Simulation summary

an O vacancy near the interface of monoclinic HfO2(001) on amorphous SiO2, 6.2 Å into the amorphous SiO2 from interface 2, at a site bonded to 2 Si; r²SCAN (remark: one site in one model; a metastable level in HSE06; includes a wider rearrangement of the stack; not converged with the cell's size; the same calculation in HSE06 missed its lab check); defect level (+2/+1) measured from the valence band edge of monoclinic HfO2 2.40 eV